{"formula": "splitting of surface-bound SiClF3 into adsorbed SiF3 and one chlorine adatom on the silicon-terminated (112) face of tetragonal WSi2 precovered with 9.6 fluorine atoms per square nanometer", "case": "simulation cell of 1.24 nm² in the surface plane", "xc": "optB88-vdW//rev-vdW-DF2", "remark": "not checked against measurements; the surface itself rearranges; the layer rearranges into a higher form than its reference, and a lower one may exist; an adsorbed state may be short-lived; may include a further rebuilding of the surface", "reaction energy relative to isolated adsorbed species, without coadsorbate interactions [eV]": 0.27}